YBiTe3 (P21/m)
functional: r²SCAN+rVV10
modulus of rigidity (G): 15.3 GPa
Young's modulus: 38.8 GPa
Poisson coefficient: 0.27
crystallographic density D_x: 6.29 g cm⁻³
bulk modulus under hydrostatic loading: 27.5 GPa
universal anisotropic index: 0.43
experiment: YBiTe3 (Bi2Te2S type, R-3m): density 6.78 g/cm³ (directly measured density)

ErMgPd (P-62m)
functional: DFT (r2SCAN)
orbital-resolved DOS at E_F for Er 5d (eV⁻¹ per Er atom): 1.26
orbital-resolved DOS at E_F for Pd 4d (eV⁻¹ per Pd atom): 0.14

TiVCP (P-6m2)
functional: DFT (r2SCAN)
λ at the reflectance dip: 430 nm
reflectance at the local minimum of the reflection spectrum: 43 %

La8Au2Al (Imm2)
functional: DFT (r2SCAN)
bulk resistivity times mean free path along the axis where the product is largest: 35.8 ×10⁻¹⁶ Ω m²